Computed values

formula, space group, case, theory, result
Sn2Ge2RuP4, "P1, triclinic", -, DFT (PBEsol), hole mass (harmonic mean over directions) 1.281 m_e; energy of mixing from Ge4RuP4 and Sn4RuP4 in the P1 structure 33.44 meV/atom
Ga3AlSe4, P3m1, "I substituting for Se (site 5 of 8), 1 in 24", SevenNet-l3i5+D3(BJ) (machine-learned potential), substitution energy 0.2 eV